Calculated properties

When an ordered monolayer of the sulfonic acid C4H10O3S (R-SO3H → RSO3* + H*, R = butyl, H* on a surface anion) on bare tetragonal SrTiO3(001), TiO2-ended is calculated with BEEF-vdW on rev-vdW-DF2 geometries (remark: this kind of calculation missed its lab check), the SAM packing density with the lowest energy per adsorbate (2.2 vs 3.3 vs 4.95) is 3.30 molecules/nm².
We ran rev-vdW-DF2 on an ordered monolayer of the amine C8H19N (R-NH2 → RNH2*, R = octyl) on bare (100)-oriented TiC surface (remark: this kind of calculation missed its lab check) and found that its SAM packing density with the lowest energy per adsorbate (3.57 vs 4.29 vs 5.36) is 3.57 molecules/nm².
We ran optB88-vdW on rev-vdW-DF2 geometries on an ordered monolayer of the carboxylic acid C9H18O2 (R-COOH → RCOO* + H*, R = octyl, H* on a surface anion) on pristine m-ZrO2(001) (remark: this kind of calculation missed its lab check; at one density or more, includes a rearrangement of the surface) and found that its coverage Γ with the lowest energy per adsorbed molecule (2.48 or 3.73) is 2.48 molecules/nm².
We ran rev-vdW-DF2 on an ordered monolayer of the carboxylic acid C13H10O2 (R-COOH → RCOO* + ½ H2, R = biphenyl-4-yl) on bare Rh(111) (remark: this kind of calculation missed its lab check) and found that its SAM packing density with the lowest energy per adsorbate (3.22 vs 4.02 vs 4.6) is 4.60 molecules/nm².
We ran r2SCAN+rVV10 on rev-vdW-DF2 geometries on an ordered monolayer of the carboxylic acid C8H8O2 (R-COOH → RCOO* + ½ H2, R = benzyl) on adsorbate-free Pt(111) surface (remark: this kind of calculation missed its lab check) and found that its SAM packing density with the lowest energy per adsorbate (3.75 vs 4.28 vs 5) is 3.75 molecules/nm².
When an ordered monolayer of the alkyne C10H18 (Si-H* + R-C≡CH → Si-CH=CHR*, R = octyl) on H–Si(110) (one H on each surface Si) is calculated with BEEF-vdW on rev-vdW-DF2 geometries (remark: this kind of calculation missed its lab check), the coverage Γ with the lowest energy per adsorbed molecule (3.19 or 4.79) is 3.19 molecules/nm².
We ran BEEF-vdW on rev-vdW-DF2 geometries on an ordered monolayer of the carboxylic acid C9H18O2 (R-COOH → RCOO* + ½ H2, R = octyl) on bare Ir(111) (remark: this kind of calculation missed its lab check) and found that its SAM packing density with the lowest energy per adsorbate (3.93 vs 4.49 vs 5.24) is 3.93 molecules/nm².
When an ordered monolayer of the amine C8H19N (R-NH2 → RNH2*, R = octyl) on adsorbate-free Re(0001) surface is calculated with optB88-vdW on rev-vdW-DF2 geometries (remark: this kind of calculation missed its lab check), the SAM packing density with the lowest energy per adsorbate (3.81 vs 4.36 vs 5.08) is 3.81 molecules/nm².